Calculated properties

According to ωB97X-D3(BJ), gaseous W(CF3)Cl5⁺ (doublet, cation of: pentachloro(trifluoromethyl)tungsten) has a maximum Cl-W-Cl angle of 156 degrees.
According to ωB97X-D3(BJ), gaseous W(iPr)Cl5⁻ (doublet, anion of: pentachloro(isopropyl)tungsten) has a maximum Cl-W-Cl angle of 174 degrees.
At the ωB97X-D3(BJ) level, gaseous WCl5(C2H4)⁻ (triplet, anion of: pentachloro(ethylene)tungsten) shows a maximum Cl-W-Cl angle of 178 degrees.